First-principles data

Crystal, Symmetry, System, Functional, DFT-RPBE adsorption energy Ead of molecularly adsorbed H2O [eV]
Ti2P, P-62m, (11-21) surface, RPBE, -0.86
C14 Laves phase MgZn2(10-10), -, -, RPBE, -0.49
Pt2InSb, P-6m2, (10-10) surface, RPBE, -0.18
Al1 N1 V2(10-10), "P63/mmc, hexagonal", -, RPBE, -0.31
Ge1 Hf1 Se1(001), "P4/nmm, tetragonal", -, RPBE, -0.12
C4 Ti3 W1(01-18), "R-3m, rhombohedral", -, RPBE, -0.31
Heusler Co2MnGa(110), -, -, RPBE, -0.20
As1 In2 S1(210), "P4/mmm, tetragonal", -, RPBE, -0.18
C3 Ta1 Ti2(130), "Immm, orthorhombic", -, RPBE, -0.32
Ta7Mo, Cmmm, (041) surface, RPBE, -0.36